Calculated properties

Formula, Space group, System, Theory, Remark, Computed band gap [eV], lab value
Cl, Cmce, -, evGW0@PBEsol, -, 4.9, -
VWZr2C4, R-3m, -, PBEsol+DMFT, -, 0.0, -
tetragonal Ga₂CuPS₂, No. 119, "ε = +4.5% along [001], all other strain components zero", HSE06, -, 1.5, -
orthorhombic Pd₅Re₃, No. 65, -, HSE06, -, 0.0, -
C9H6FNO3S, P-1, -, HSE12s, -, 4.1, -
monoclinic Bi₂Zr₃YLa₄Sb₂, No. 5, -, PBEsol, -, 0.0, -
tetragonal CuO, No. 131, -, optB86b-vdW, -, 0.0, -
orthorhombic UGe₂, No. 65, -, WC, -, 0.0, "band gap = 0 eV (orthorhombic, a metal, no gap)"
cubic Hg₃La₃Sb₄, No. 220, -, HSE06, -, 0.0, -
D022 Pt₃V, -, alternating spin-up and spin-down (101) planes, TM, -, 0.0, -
ScIr2In, Fm-3m, -, HSE06, -, 0.0, -
CrTlF6, R-3, on the lattice of MoTlF6, HSE06, -, 1.7, -
monoclinic ScBiSn₂Se₂S₃, No. 8, "under biaxial strain of +3.6% in the (001) plane, other dimensions fixed", OFR2, -, 0.7, -
tetragonal Ir₄NbMg₃, No. 141, -, HSE06, -, 0.0, -
trigonal CaBa₂Sb₂, No. 164, -, HSE12, -, 0.9, -
rhombohedral MoHf₄, No. 166, -, HSEsol, -, 0.0, -
rhombohedral Pb₂Ir₃Co₃Ca₄, No. 166, +1% isotropic strain within the (0001) plane, PBEsol+DMFT, -, 0.0, -
corundum-type In2O3, R-3c, +1.5% shear strain between [0001] and [1-100], PBEsol, -, 1.1, "unstrained In2O3 (corundum (α), R-3c): optical gap = 3.7 eV"
alpha-cristobalite SiO₂, -, -, WC, -, 5.6, "SiO2 (amorphous, fused silica): band gap = 9.0 eV (298 K)"
rhombohedral NbAg₃SeTe₃, No. 160, -, HLE16, -, 1.1, -
NaTiS2, P-3m1, at 10 GPa, r2SCAN, -, 0.0, -
tetragonal HfBa₂O₄, No. 139, +0.5% isotropic strain within the (110) plane, PBEsol, -, 3.4, -
trigonal Hg₂Cu₂Ca₃P₄, No. 164, -, r2SCAN0, doubtful, 1.5, -
trigonal ZnBa₂O₃, No. 164, -, HSE06, -, 3.3, -
SiGeSb2Se6, R3, -, r2SCAN+D3(BJ), -, 0.6, -
rhombohedral SnCdSi₂O₆, No. 148, at the lattice parameters of MgSnSi₂O₆, rev-vdW-DF2, -, 1.4, -
orthorhombic HgGeSe, No. 31, +1.2% isotropic strain within the (001) plane, r2SCAN, doubtful: it relaxed to a cell whose proportions differ from the given one's by over 8%, 0.8, -
tetragonal Pb₃GaIr₄La₂, No. 115, -, HSE06, -, 0.0, -
tetragonal In₃P₂Sb, No. 139, 1 GPa, LDA, -, 0.0, -
triclinic C₁₂H₈N₂S₄, No. 2, -, HSE06+D3(BJ), -, 1.9, -
monoclinic C₉H₃F₂NO₂S, No. 15, -, HSE06+D3(BJ), -, 3.8, -
monoclinic AgCuPO₃, No. 7, -, GW (G0W0 from r2SCAN), -, 1.9, -